Calculated properties

| Crystal | Symmetry | Theory | Formation energy [eV atom⁻¹] |
|---|---|---|---|
| CsRbK2Au2P2 | Pm | PET-OMat-S (machine-learned potential) | -0.5 |